Simulation summary

crystal  symmetry  case  method  result
Th₂Pd₂In  P4/mbm  -  r2SCAN meta-GGA  unscreened intraband plasma energy 3.57 eV; lowest bare plasma energy over all polarisations 3.20 eV; lowest plasmon frequency 12.97 eV; −ε′/ε″ (633 nm) 0.09; solar absorptance αs (opaque) 41 %; luminous transmittance T_lum for a 10 nm thin film 26 %
C₅H₉DyN₂O₈  C222₁  -  r²SCAN+rVV10  ρ_calc 2.53 g/cc
Fe₆CoSi  P4/mmm  -  r2SCAN meta-GGA  energy width ΔE of the hyperbolic window 0.00 eV; mean imaginary dielectric constant ε₂ due to interband transitions at wavelengths of 800 to 2500 nm 38
Ca2Ag4Al5  Fmmm  -  r2SCAN meta-GGA  interband ε2 at 0.5 eV 84; interband ε2 at 0.75 eV 58; interband ε2 at 1 eV 35; interband ε2 at 1.25 eV 31; interband ε2 at 1.5 eV 27; interband ε2 at 2 eV 20
ZnPd(NH₃)₄(C₂O₄)₂·4H₂O  I222  -  r²SCAN+rVV10  effective mass of electrons along the crystallographic a axis 8.3 mₑ; effective mass of electrons along the crystallographic c axis 9.8 mₑ; conduction-band effective mass along b 21 mₑ
TlCaAcCl₆  P3̄1c  -  r²SCAN+rVV10  average Bader charge of Tl 0.79 e; average Bader charge of Ca 1.60 e; average Bader charge of Ac 2.27 e; average Bader charge of Cl -0.78 e
NpO2Cl  P21/m  -  HSE06 hybrid DFT  theoretical direct band gap 2.95 eV
Cr₂ZrTaO₈  Cmmm  -  r2SCAN meta-GGA  mean combined spin moment of each Cr atom and the polarization it induces 2.5 Bohr magnetons
Mg₂Pd₄GaSn  R3̄m  -  r2SCAN meta-GGA  plasma energy ħω_p 6.34 eV; rms electron group velocity at EF 9.44 ×10⁵ m/s; resistivity–mean free path product (ρλ) 11.9 ×10⁻¹⁶ Ω m²; minimum plasma frequency 5.52 eV; maximum plasma frequency 6.71 eV; best-axis ρλ 10.6 ×10⁻¹⁶ Ω m²
Hf₆CrSn₂  P6̄2m  -  r2SCAN meta-GGA  C11 173 GPa; C12 68.9 GPa; C13 109 GPa; C33 110 GPa; C44 81.7 GPa
CaPd2Ag4  I4/mmm  -  r2SCAN meta-GGA  average Bader charge of Ca 1.44 e; average Bader charge of Pd -0.32 e; average Bader charge of Ag -0.20 e
Ba₂AlCrTe₅  Cmc2₁  -  r²SCAN+rVV10  net magnetization 0.00 Bohr magnetons per atom
SeOF  P1  -  r²SCAN+rVV10 shifted to the HSE06 gap  refractive index at 589 nm at 16° to the c axis 1.97; refractive index at 589 nm for light polarized at 37° to b 2.22; refractive index at 589 nm for light polarized at 36° to a 2.37
LiEuB₃S₆  Cc  -  r2SCAN meta-GGA  mean Bader atomic volume of lithium 4.0 Å³; mean Bader atomic volume of europium 20.8 Å³; mean Bader atomic volume of boron 4.3 Å³; mean Bader atomic volume of sulfur 31.5 Å³
La₄InSnO  Cmcm  -  r2SCAN meta-GGA  O 2p PDOS per atom integrated over occupied states 4.7; centroid of the occupied O 2p PDOS (EF = 0) -5.28 eV
Nb₈PdGe₂Sb₄  I4̄2m  -  r2SCAN meta-GGA  unscreened intraband plasma energy 2.96 eV; lowest bare plasma energy over all polarisations 2.90 eV; lowest plasmon frequency 19.42 eV; solar absorptance αs (opaque) 45 %; luminous transmittance T_lum for a 10 nm thin film 23 %; energy width ΔE of the hyperbolic window 0.00 eV
ErO(OH)  P21/m  -  r²SCAN shifted to the HSE06 gap  n(0) 1.83; electronic contribution to the dielectric constant 3.34; n(589 nm) 1.85; Δn (long-wavelength limit) 0.048; birefringence at 589 nm 0.049; νd 54
NiIrGa₂  P4/mmm  -  r2SCAN meta-GGA  energy width ΔE of the hyperbolic window 0.00 eV; mean imaginary dielectric constant ε₂ due to interband transitions at wavelengths of 800 to 2500 nm 26
CaSc₂GaO  P4/mmm  -  r2SCAN meta-GGA  heat of formation -1.54 eV atom⁻¹
ScNiZn₁₁  C2/m  -  r2SCAN meta-GGA  CIELAB lightness L* 79; CIELAB a* 2; CIELAB yellow-blue coordinate b* -4; colour coordinate C* (CIELAB) 4
MnSb₄Se₇  C2/m  -  r²SCAN+rVV10  valence-band separation Ev1 − Ev2 within the VBM spin channel 0.10 eV
Ag₃Sc₃SnSe₈  R3̄m  -  HSE06 hybrid DFT  theoretical bandgap energy 0.40 eV
Gd3CuSnS7  P63  119Sn Mössbauer spectrum  r2SCAN meta-GGA  δ(Sn) relative to CaSnO₃ or SnO₂ 1.36 mm/s; quadrupole splitting ΔEQ of Sn 0.24 mm/s; EFG Vzz (Sn) -2.87 ×10²¹ V/m²; asymmetry parameter η of the Sn EFG tensor 0.00
cubic SrTaO₃  -  -  r2SCAN meta-GGA  distance between the nearest tantalum and oxygen atoms 2.02 Å; distance between the nearest strontium and oxygen atoms 2.85 Å
HgCdNiF6  P-31c  -  r²SCAN+U  heat of formation -2.10 eV atom⁻¹
AcFePuO6  P312  -  r²SCAN+U  modulus of the Fe atomic spin moment with SO coupling 3.98 Bohr magnetons; modulus of the Pu atomic spin moment with SO coupling 1.99 Bohr magnetons; total spin moment M_spin with spin–orbit coupling (SOC) 6.91 μB per formula unit
HfTaB₄  P6/mmm  -  r2SCAN meta-GGA  CIELAB lightness L* 80; CIELAB a* -1; CIELAB yellow-blue coordinate b* 11; colour coordinate C* (CIELAB) 11
Sr₂ZnBiN  P4/mmm  -  r2SCAN meta-GGA  N 2p PDOS per atom integrated over occupied states 4.8; centroid of the occupied N 2p PDOS (EF = 0) -3.00 eV
Nb₁₄RhIr  Cmmm  -  r2SCAN meta-GGA  distance between the nearest niobium and iridium atoms 2.76 Å; distance between the nearest niobium and rhodium atoms 2.76 Å; nearest-neighbour spacing d(Nb–Nb) 2.77 Å
La₄ScAg₅  P4/mmm  -  r2SCAN meta-GGA  plasma energy ħω_p 4.34 eV; rms electron group velocity at EF 4.74 ×10⁵ m/s; resistivity–mean free path product (ρλ) 13.2 ×10⁻¹⁶ Ω m²; minimum plasma frequency 3.28 eV; maximum plasma frequency 4.78 eV; best-axis ρλ 11.2 ×10⁻¹⁶ Ω m²
LaNiRhGe₂  I4̄m2  -  r2SCAN meta-GGA  magnetisation μ0M 0.14 T; spin polarization at the Fermi level 16 %
MgAu₈  I4/mmm  -  r2SCAN meta-GGA  plasma energy ħω_p 7.36 eV; rms electron group velocity at EF 11.2 ×10⁵ m/s; resistivity–mean free path product (ρλ) 10.6 ×10⁻¹⁶ Ω m²; minimum plasma frequency 7.28 eV; maximum plasma frequency 7.51 eV; best-axis ρλ 10.3 ×10⁻¹⁶ Ω m²